With r²SCAN, we obtain for a-In-Ga-Zn-O (In:Ga:Zn = 5:1:6) containing an H_i defect (q = -1, H–Zn = 1.66 Å, H–In = 2.03 Å, nearest O at 2.59 Å from H) (remark: a learned potential made the glass; this method's wavenumbers just missed their lab check) a highest harmonic wavenumber of H of 1539 cm-1 and a Bader charge of H of -0.48 e.
With r2SCAN+rVV10, we obtain for OH on 4H-SiC(0001) terminated by one H atom per surface Si atom (adsorbed as the whole molecule, 1.02 per square nanometre) (remark: a self-trapped state could be lower; the gap nearly closes, so it's sensitive to the cell and method; at best metastable, as a reacted form is lower in r2SCAN+rVV10) a nonlocal dispersion term of the adsorption energy of -0.13 eV, a zero-point energy change on adsorption of 0.16 eV and a highest harmonic wavenumber of the adsorbate of 3770 cm-1.
With HSE06 (relaxed in HSE06), we obtain for substitutional F on the O site in amorphous In-Ga-O (In:Ga = 1:2) (on a threefold-coordinated O site with Ga neighbors at 1.87, 1.88 and 2.04 Å in the pristine host) (remark: a learned potential made the glass; not checked against measurements; one site in one model) a transition level below conduction band (+1/-1) of -0.62 eV.
With harmonic transition-state theory on RPBE//rev-vdW-DF2, we obtain for the reaction Al(dmap)I* → AlI* + dmap* on Al-terminated θ-CuAl2(001) (dmap: 1-dimethylamino-2-propoxide) (remark: DFT didn't follow the whole path) a log10 of the forward rate constant in s⁻¹ (200 °C) of -2.6, a log10 of the forward rate constant in s⁻¹ (300 °C) of 0.1, a log10 of the forward rate constant in s⁻¹ (400 °C) of 2.0 and a log10 of the backward rate constant in s⁻¹ (300 °C, per site at unit coverages) of 3.9.